Compound; Symmetry; Method; Formation energy [eV per atom]
monoclinic Li2 S1 Sc1 Se3 Y1; Pm; PBEsol; -1.71